gaseous c-C5F10, name: decafluorocyclopentane by ωB97X-D3(BJ) -> shortest C–F bond length 1.337 Å, maximum C–F bond length 1.350 Å, shortest C–C bond 1.552 Å, d_max(C–C bond) 1.578 Å
gaseous CHF2CF2⁺, singlet, cation of: 1,1,2,2-tetrafluoroethyl radical by ωB97X-D3(BJ) -> shortest C–F bond length 1.238 Å, maximum C–F bond length 1.326 Å, C–C distance 1.564 Å, bond length between C and H 1.102 Å
gaseous C2F3Cl⁺, doublet, cation of: chlorotrifluoroethylene by ωB97X-D3(BJ) -> shortest C–F bond length 1.265 Å, maximum C–F bond length 1.284 Å, C–C distance 1.415 Å, bond length between C and Cl 1.634 Å
gaseous (CF3)2CO⁻, doublet, anion of: hexafluoroacetone by ωB97X-D3(BJ) -> shortest C–F bond length 1.345 Å, maximum C–F bond length 1.382 Å, shortest C–C bond 1.482 Å, d_max(C–C bond) 1.489 Å, bond length between C and O 1.280 Å
gaseous CHF2CF2CH2F⁺, doublet, cation of: 1,1,2,2,3-pentafluoropropane by ωB97X-D3(BJ) -> shortest C–F bond length 1.289 Å, maximum C–F bond length 1.360 Å, shortest C–H bond length 1.092 Å, maximum C–H bond length 1.100 Å, shortest C–C bond 1.521 Å, d_max(C–C bond) 2.050 Å
gaseous CF2=C=CF2⁺, doublet, cation of: tetrafluoroallene by ωB97X-D3(BJ) -> shortest C–F bond length 1.263 Å, maximum C–F bond length 1.273 Å, carbon–carbon bond length 1.362 Å
gaseous CF3CH=CF2⁺, doublet, cation of: 1,1,3,3,3-pentafluoropropene by ωB97X-D3(BJ) -> shortest C–F bond length 1.259 Å, maximum C–F bond length 1.330 Å, shortest C–C bond 1.417 Å, d_max(C–C bond) 1.532 Å, bond length between C and H 1.087 Å
gaseous C2F5⁺, singlet, cation of: pentafluoroethyl radical by ωB97X-D3(BJ) -> shortest C–F bond length 1.236 Å, maximum C–F bond length 1.315 Å, C–C distance 1.594 Å
gaseous CHF2CF2CHF2, name: 1,1,2,2,3,3-hexafluoropropane by ωB97X-D3(BJ) -> shortest C–F bond length 1.347 Å, maximum C–F bond length 1.359 Å, bond length between C and H 1.093 Å, carbon–carbon bond length 1.538 Å
gaseous C2HF3, name: trifluoroethylene by ωB97X-D3(BJ) -> shortest C–F bond length 1.320 Å, maximum C–F bond length 1.341 Å, bond length between C and H 1.080 Å, C–C distance 1.320 Å
gaseous C7F8⁺, doublet, cation of: octafluorotoluene by ωB97X-D3(BJ) -> shortest C–F bond length 1.293 Å, maximum C–F bond length 1.334 Å, shortest C–C bond 1.390 Å, d_max(C–C bond) 1.541 Å
gaseous C5F12⁺, doublet, cation of: perfluoropentane by ωB97X-D3(BJ) -> shortest C–F bond length 1.300 Å, maximum C–F bond length 1.318 Å, shortest C–C bond 1.618 Å, d_max(C–C bond) 1.688 Å
gaseous C6F14⁺, doublet, cation of: perfluorohexane by ωB97X-D3(BJ) -> shortest C–F bond length 1.303 Å, maximum C–F bond length 1.326 Å, shortest C–C bond 1.598 Å, d_max(C–C bond) 1.717 Å
gaseous n-C4F9⁻, singlet, anion of: nonafluorobutyl radical by ωB97X-D3(BJ) -> shortest C–F bond length 1.336 Å, maximum C–F bond length 1.420 Å, shortest C–C bond 1.515 Å, d_max(C–C bond) 1.559 Å
gaseous c-C4F7, name: heptafluorocyclobutyl radical by ωB97X-D3(BJ) -> shortest C–F bond length 1.302 Å, maximum C–F bond length 1.348 Å, shortest C–C bond 1.493 Å, d_max(C–C bond) 1.575 Å
gaseous C2F5CH2OH, name: 2,2,3,3,3-pentafluoro-1-propanol by ωB97X-D3(BJ) -> shortest C–F bond length 1.332 Å, maximum C–F bond length 1.362 Å